Simulation summary

Compound; System; Theory; Remark; Result
Co_2 on β-Si3N4(0001) bearing 6.0 Si-H and 6.0 NH groups per nm²; most stable structure found, including reactions with the surface; r2SCAN+rVV10; it reacts with the surface, and a lower structure may well be missing; "shortest Co-Co distance in the cluster 2.21 angstrom; d_min to surface H 1.53 angstrom; net Bader charge of the cluster 0.42 e; net Hirshfeld spin moment of the cluster 2.2 μB; E_adh, frozen free-cluster reference (positive = bound) 2.78 eV"
Co_5 cluster on monolayer MoTe2; most stable structure that is 3D or stands on the surface; r2SCAN+rVV10; an atom lies within the surface; "shortest Co-Co distance in the cluster 2.26 angstrom; d_min to surface Mo 2.37 angstrom; net Bader charge of the cluster 0.30 e; net Hirshfeld spin moment of the cluster 7.6 μB; E_adh, frozen free-cluster reference (positive = bound) 5.12 eV"